| Compound | Space group | System | Theory | Result |
|---|---|---|---|---|
| FeGe₈As₇Te₂₀ | Cm | - | r2SCAN+rVV10 | volume 27.0 Å³ per atom |
| Cd2ZnO3 | Imm2 | - | DFT (r2SCAN) | bulk modulus 119 GPa |
| RbSmSe2 | R-3m | - | r2SCAN+rVV10 | bulk modulus 40 GPa |
| ε-Hf₃N₂ | - | - | DFT (PBEsol) | shear modulus 142 GPa; Young's modulus 350 GPa |
| lanthanum molybdenum oxide La₃MoO₆ | R3̄ | - | r2SCAN+U | density 6.12 g/cm³; energy above competing phases 45 meV/atom |
| Ni11Ge2Te4 | P4mm | - | r2SCAN+rVV10 | density 8.45 g/cm³; energy above competing phases 22 meV/atom; cohesive energy 4.46 eV/atom; states at Fermi level 0.51 per eV per atom |
| hafnium niobium boride HfNbB₃ | Cmcm | (010) surface | DFT (r2SCAN) | adsorption energy of whole H2O in r2SCAN -1.12 eV |
| Ti3SnO8 | P-421m | (110) surface | DFT (r2SCAN) | ionization potential 7.78 eV |